Within r2SCAN, AuCd2Zn3 (R-3m) is found to have a density of states N(E) averaged over approximately EF ± 0.2 eV of 0.246 states/eV per atom.

Cr2IrNb4Rh (P4/mmm) was studied in LDA, where its density of states N(E) averaged over approximately EF ± 0.2 eV equals 0.719 states/eV per atom.

Pt3ReSi4Y2 (P-4m2) (+4.5% biaxial strain in the (001) plane, other dimensions held) was studied in r2SCAN+SOC, where its density of states N(E) averaged over approximately EF ± 0.2 eV equals 0.372 states/eV per atom, its strain-induced change in total energy equals 75.48 meV/atom and its avg. in-plane stress (+ = tension) equals 14.22 GPa.

Within OFR2, As4Te3 (R-3m) is found to have a density of states N(E) averaged over approximately EF ± 0.2 eV of 0.085 states/eV per atom.